Computed values

1. Ca3Cu4Zn2 [C2/m, #12]: r²SCAN mean atomic volume 20 Å³ per atom
2. Ca2CdUS6 [R3, #146]: r²SCAN+rVV10 mean atomic volume 24 Å³ per atom
3. C7H15N3O5 [P21]: r²SCAN+rVV10 mean atomic volume 8 Å³ per atom
4. LaY2Ni3In3 [Amm2, #38]: r²SCAN mean atomic volume 21 Å³ per atom
5. La2Ag4Al5 [Fmmm]: r²SCAN mean atomic volume 21 Å³ per atom
6. YIn(BO3)2 [R-3, #148]: r²SCAN mean atomic volume 11 Å³ per atom
7. Sr3Pt8Ag [R3m, #160]: r²SCAN mean atomic volume 19 Å³ per atom
8. NbCoRhPd [Pmmm]: r²SCAN mean atomic volume 14 Å³ per atom
9. Cs2PaOBr5 [I4mm, #107]: r²SCAN+rVV10 mean atomic volume 36 Å³ per atom
10. Ti2V2Ni [I4/mmm, #139]: r²SCAN mean atomic volume 14 Å³ per atom
11. LiTl2GaF6 [Fm-3m, #225]: r²SCAN mean atomic volume 14 Å³ per atom
12. YVF5 [C2/c, #15]: r²SCAN+U mean atomic volume 15 Å³ per atom
13. HfTaCN [R3m, #160]: r²SCAN mean atomic volume 11 Å³ per atom
14. BaLaAuS3 [Pnma, #62]: r²SCAN+rVV10 mean atomic volume 26 Å³ per atom
15. Co2ZnSn [P4/mmm]: r²SCAN mean atomic volume 13 Å³ per atom
16. ZrTi6Sn6 [P6/mmm, #191]: r²SCAN mean atomic volume 20 Å³ per atom
17. Cu2FeGaO4 [P-3m1, #164]: r²SCAN+U mean atomic volume 11 Å³ per atom
18. Sr3Sn13 [Amm2, #38]: r²SCAN mean atomic volume 30 Å³ per atom
19. Co4Ir5 [I4/mmm, #139]: r²SCAN mean atomic volume 13 Å³ per atom
20. Cu3Ag3Zn2 [Pm, #6]: r²SCAN mean atomic volume 14 Å³ per atom
21. Ag5AlCl8 [I-4m2]: r²SCAN+rVV10 mean atomic volume 28 Å³ per atom
22. VPd2Cu [I4/mmm]: r²SCAN mean atomic volume 14 Å³ per atom
23. MgCd2(PO4)2 [P-1, #2]: r²SCAN mean atomic volume 13 Å³ per atom
24. Rb3SnS3 [C2/m, #12]: r²SCAN+rVV10 mean atomic volume 33 Å³ per atom